Calculated properties

Crystal, Space group, System, Functional, Remark, Result
CdF2(s), Fm-3m, etch reaction CdF2(s) + HCl(g) → CdFCl(g) + HF(g), RPBE//r2SCAN+rVV10, only r2SCAN+rVV10 has a lab check's verdict, overall energy of reaction per atom etched 0.73 eV
"SiH(NMe2)3 adsorbed on Ru(0001), with a quarter layer of O in hcp hollows (2×2)", -, "coverage 0.99 per nm², intact", r2SCAN+rVV10 in VASP, "not checked against measurements; at best metastable, as a reacted form is lower in r2SCAN+rVV10", "electronic adsorption energy ΔE_ads, exothermic negative -1.89 eV"
the reaction Ti(CH3)* → Ti* + CH3* on Si-terminated TiSi(210) (axes b < c < a), -, -, optB88-vdW//rev-vdW-DF2, this method puts whole depositions too far uphill, ΔE_rxn (species adsorbed separately) 0.74 eV
gas-phase oxidative addition of CH3OH to Rh(acac) to form RhH(CH3O)(acac), -, acac: acetylacetonate, r2SCAN-D4//ωB97X-D3(BJ), the same calculation in ωB97M-V missed its lab check on activation energies; a ground state's spin is unsure, "Δ‡H at 298 K (triplet PES, referenced to separated reactants) -14.7 kJ/mol"
P* on Al/Rh-terminated RhAl(110), -, "P coverage 1.3 atoms/nm², lowest-energy site", RPBE on rescaled rev-vdW-DF2 geometries, the same calculation in rev-vdW-DF2 missed its lab check on pure metals, "P chemisorption energy (gas ref. PH3 − 3/2 H2, exothermic negative) -0.43 eV"
reaction SbCl3(OH2)(g) + e⁻ → SbCl2(OH2)⁺(g) + Cl⁻(g) + e⁻, -, -, ωB97M-V//ωB97X-D3(BJ), not checked against measurements, 0 K thermochemical limit for the reaction 6.97 eV
LaAlO3 (amorphous), -, "reaction La-O + HF → La-F + H-O of one molecule with one La-O bond, lowest value found among bonds of this type", r2SCAN+rVV10, this method missed its lab check on reaction energies; a learned potential made the glass; the search is unsure in glasses with a metal; the attacked bond doesn't fully break, "ΔE_rxn (vs. free molecule + empty glass, negative = favourable) -2.62 eV"
P-decorated Σ5(001) twist GB in fcc-Ir, -, "substitutional solute on the Ir site, 2.71 atoms nm⁻²", PBEsol + Landauer transport, the same calculation in r2SCAN missed its lab check on pure metals' clean boundaries; the solute changed the boundary's structure; may not be converged, segregation-induced change in GB specific resistance 0.186 fΩ m²; RA 0.787 fΩ m²; mean electron reflection probability 61.6 %; areal Landauer conductance 0.7828 ×10¹⁵ S/m²
zinc oxide, -, "zinc-site magnesium (MgZn), neutral defects, 1 × 10²⁰ cm⁻³, directionally averaged", r2SCAN + T-matrix and Boltzmann transport, this method missed its lab check, lattice thermal conductivity κ_L at 200 K 70.9 W/mK; lattice thermal conductivity κ_L at 400 K 30.6 W/mK; lattice thermal conductivity κ_L at 600 K 18.7 W/mK
aqueous [CoF(H2O)5]²⁺, -, "octahedral, singlet", ωB97M-V/SMD//B3LYP-D4 with 12 explicit outer waters, -, total charge on the outer waters from IAO population analysis 0.73 e
the gas-phase dissociative ionization e⁻ + SnH2(AsH3) → SnH(AsH3) + H⁺ + 2 e⁻, -, -, CCSD(T)//ωB97X-D3(BJ), not checked against measurements, 0 K thermochemical limit for the reaction 16.28 eV
alpha-quartz SiO2, P3221, "B on Si's site next to C on O's site, charge -1, spin 1, about C1 symmetry, nucleus: O with 1 B at 1.47 Å and 1 Si at 1.58 Å, 2.53 Å from the atom with the most spin", HSE06, -, PAW-sphere p spin population of the atom 0.020 electrons
CCC* → C2* + C* on Si-terminated PtSi(011) (b < a < c setting), -, -, r2SCAN+rVV10//rev-vdW-DF2, "the same calculation in rev-vdW-DF2 missed its lab check; the surface itself rearranges; the barrier may be too low, as DFT didn't follow the whole path", activation barrier relative to the adsorbed reactant 2.68 eV
amorphous Al2O3 with 7.2 OH/nm², -, "reaction CHO2* + H* → H2 + CO2* at a full inhibitor layer of HCOOH (bound by HCOOH + OH* → CHO2* + H2O; 4.5 per nm²), supercell area of 1.11 nm²", r2SCAN+rVV10, this method missed its lab check on layers' densities and losses; a product that is written as adsorbed lies loose; one patch of a glass that a learned potential made; other bonds change too; the gaseous product is hardly bound there; the initial surface has a lower form; the slab has a lower form, ΔE_rxn to the adsorbed products 1.07 eV
amorphous HfO2 with 6.7 OH per nm², -, "reaction C6H11O* + H* → C6H12O at a full inhibitor layer of 3-hexyne (bound by hexyne + H* → C6H11*; 2.5 per nm²), 1.19 nm² cell", transition-state theory on optB88-vdW//r2SCAN+rVV10, r2SCAN+rVV10 missed its lab check on layers' densities and losses; one patch of a glass that a learned potential made, "log10 of the net rate per site in s⁻¹ at 150 °C, ignoring competing reactions -1.3; log10 of the net rate per site in s⁻¹ at 250 °C, ignoring competing reactions 2.6; log10 of the net rate per site in s⁻¹ at 350 °C, ignoring competing reactions 5.2; log10 of the net rate per site in s⁻¹ at 450 °C, ignoring competing reactions 7.1"
"decomposition CCN* → C2* + N* over Ni-terminated δ-Ni2Si(100), indexed with b < a < c", -, -, harmonic transition-state theory on RPBE//rev-vdW-DF2, -, "log₁₀ of the forward rate constant k_f (s⁻¹) at 200 °C -9.6; log₁₀ of the forward rate constant k_f (s⁻¹) at 300 °C -5.7; log₁₀ of the forward rate constant k_f (s⁻¹) at 400 °C -3.0; log₁₀(k_−1/s⁻¹), reverse step, per site with θ = 1 for each reacting adsorbate, T = 300 °C -2.2"
an extra In atom in borosilicate glass with four B to 15 Si, -, "charge +2, Fermi level at mid-gap, mean over cells' lowest sites", HSE06 on r2SCAN geometries, not checked against measurements; the glass is a bond-switching model, insertion energy relative to an isolated In atom 1.33 eV
silicon, -, "oxygen–platinum complex (O_i–Pt_Si), charge -1, Cs symmetry, local vibrational mode: the highest of 2, an asymmetric Si-O-Si stretch", r2SCAN, -, "harmonic wavenumber ν̃ 1115 1/cm; harmonic vibrational frequency (64-site supercell, single k-point) 1108 1/cm; harmonic vibrational frequency with ¹⁸O substituted for ¹⁶O at the defect O atom 1064 1/cm"
180° DW on (11-20) in wurtzite-type Al0.958La0.042N, -, "armchair inversion domain wall, one random 240-site supercell", r2SCAN+rVV10, -, mean bond distance around Al atoms in the domain interior 1.898 Å; mean bond distance around La atoms in the domain interior 2.297 Å; Al mean bond length (domain wall) 1.891 Å; La mean bond length (domain wall) 2.356 Å
tBuNH2 adsorbed on β-Si3N4(0001) with 6.0 NH2 and 6.0 NH per nm², -, "coverage 0.67 per nm², intact", RPBE-D3//r2SCAN+rVV10, not checked against measurements, "electronic adsorption energy ΔE_ads, exothermic negative -0.53 eV"
Si(nPr)Cl3 adsorbed on bare RuO2(110), -, "molecular adsorption, coverage 0.85 nm⁻²", vdW-DF2, "at best metastable, as a reacted form is lower in r2SCAN+rVV10", d_min(Cl_ads-Ru_surf) 2.73 Å
gaseous Sc(vinyl)3, -, -, PBE0-D3(BJ), -, molecular dipole 0.56 D; highest occupied molecular orbital (HOMO) energy -6.95 eV; computed HOMO–LUMO gap 5.79 eV; E_ZPE 318.3 kJ/mol; S°_298 417 J/(mol K); strongest IR band position (harmonic) 575 1/cm
polar Pca2₁ phase of ZrO2 with 6.25 cat.% Tb and compensating vacancies on 1.56% of O sites, -, "zero stress, single Zr30Tb2O63 SQS, single domain, axis 1 ∥ long axis, axis 3 ∥ P (fluorite reference)", HSE06, not checked against measurements, second-order elastic constant C44 78 GPa; second-order elastic constant C55 71 GPa; second-order elastic constant C66 107 GPa
NdLuO3, Pnma, -, LDA, -, static k value (at 0 K) 23.6
amorphous In-Ga-Zn oxide (In:Ga:Zn = 2:1:3), -, "Zn atom (bonded to 5 O at 1.98 to 2.21 Å), defect-free, quenched sample 2", HSE06 on r2SCAN geometries, such values missed their lab check; a learned potential made the glass, ⁶⁷Zn quadrupole coupling constant (C_Q) 13.3 MHz
IGZO, P2/m, "zinc–tin complex (ZnGa–SnGa), cation-ordered phase, lowest-total-energy configuration at each defect charge", HSE06, not checked against measurements, "P_min (q = 0), lowest principal value of the elastic dipole tensor P_ij (P > 0 for expansion) 9.7 eV; intermediate eigenvalue of the elastic dipole tensor in charge state 0 (positive for lattice expansion) 11.4 eV; largest eigenvalue of the defect force-dipole tensor at charge 0 (positive when the defect expands the lattice) 11.6 eV"
gaseous MgI(OH)⁻, -, "doublet, anion of: hydroxoiodomagnesium", ωB97X-D3(BJ), -, Hirshfeld partial charge on magnesium 0.02 e; Hirshfeld partial charge on iodine -0.54 e; Hirshfeld charge on the OH ligand -0.48 e; unpaired spin population on magnesium from Hirshfeld analysis 0.88; unpaired spin population on iodine from Hirshfeld analysis 0.08; Hirshfeld spin density on the hydroxide ligand 0.04
wurtzite GaN, P63mc, "Cr on Ga's site, net spin 2 μB at charge +1 and 3 μB at charge 0", HSE06, -, ΔQ (+1/0) 1.31 amu^½ Å; largest atomic displacement between the +1 and 0 charge states 0.15 Å
amorphous Ta2O5, -, "reaction Ta-O + HF → Ta-F + H-O of one molecule with one Ta-O bond, at one 1.89 Å bond picked for a low product, with the attacked Ta bonded to 6 O, and the leaving O to 2 Ta at an angle of 151° to the bond, in the product", r2SCAN+rVV10, a learned potential made the glass; other bonds change too; the molecule splits at another bond first; the attacked bond doesn't fully break, Ta–O distance for the scissile bond (attacked to departing atom) 2.07 Å; internuclear distance r between the attacked tantalum and the fluorine of the attacking molecule 2.06 Å; distance of the transferred hydrogen atom from the molecule's fluorine atom 2.94 Å; O···H distance (leaving atom to transferred atom) 1.00 Å
NiAs-type platinum monobismuthide, P6_3/mmc, "single-crystalline, (10-10) top surface, I ∥ [-12-10], specularity parameter p = 0 at all surfaces", r2SCAN + a Boltzmann size-effect model, not checked against measurements; its bulk resistivity comes from a calculation that missed its lab check, resistivity at 295 K for a film thickness of 5 nm 17.7 μΩ·cm; resistivity at 295 K for a film thickness of 10 nm 14.3 μΩ·cm; resistivity at 295 K for a film thickness of 20 nm 12.3 μΩ·cm
intermediate in the aqueous cleavage of the Si-N bond of Si(OSiH3)3-NHSiH3 (a cluster model of silicon oxynitride) by H3PO4, -, "3 further explicit waters, etchant at 1 mol/L, associative path; at this point: adduct", ωB97M-V/SMD//B3LYP-D4, -, Wiberg bond index of the Si–N bond to the leaving group 0.40; central Si atomic charge (IAO) 1.85 e; IAO charge q(N) of the leaving atom -0.93 e
model of the nitrided SiO2–4H-SiC(11-20) interface, -, "Si dangling bond (backed by two C and one N) (charge -1; 0.4 Å into the 4H-SiC from the interface; nearest its centre are Si at 0.0 Å, N at 1.9 Å and C at 2.1 Å) in a stack", PBEsol on HSE06 geometries, atoms' shifts narrowly missed their lab check; one small model of the interface, "initial-state Si 2p BE with the defect minus that without it, for one atom 0.0 Å from the defect center -1.59 eV; initial-state N 1s BE with the defect minus that without it, for one atom 1.9 Å from the defect center -0.97 eV; initial-state contribution to the defect-induced C 1s binding-energy shift ΔE_B, averaged over 2 atoms at a distance of 2.1 Å from the defect center -0.83 eV; initial-state Si 2p BE with the defect minus that without it, for one atom 3.0 Å from the defect center -0.63 eV; initial-state Si 2p BE with the defect minus that without it, for one atom 3.1 Å from the defect center -0.56 eV; defect-induced initial-state Si 2p binding-energy shift averaged over 2 atoms 3.2 Å from the defect center (lower-valued of 2 site types at that distance) -0.64 eV"